Simulation summary

compound  space group  theory  compression modulus [GPa]  expt.
HfZrGe₂O₈  No. 82  PET-OMAD-S (machine-learned potential)  223  -
Ba2Sn3PbO6  P1  DFT (PBEsol)  37  -
Hf₂Ti₂CN  No. 65  DFT (PBEsol)  200  -
strontium magnesium gold silicide (SrMgAu₂Si₂)  No. 164  SevenNet-0 (machine-learned potential)  73  -
Cd₄SSe₂Te  No. 156  DFT (PBEsol)  50  -
gold tin sulfide (Au₂SnS₃)  No. 9  DFT (PBEsol)  27  -
zinc-blende gallium phosphide  No. 216  DFT (r2SCAN)  89  bulk modulus = 89.8 GPa (adiabatic, ultrasonic)
Ag2AlGaSSe3  P1  DFT (PBEsol)  47  -
lead tin selenide (Pb₆SnSe₇)  No. 166  DFT (PBEsol)  54  -
titanium zinc boride (Ti₃ZnB₄)  No. 47  DFT (PBEsol)  205  -
Mn-Fe-Al-Sn compound Mn₂Fe₄Al₃Sn₃  No. 44  MACE-MPA-0 (machine-learned potential)  95  -
Hg₄Se₃Te  No. 160  DFT (PBEsol)  48  -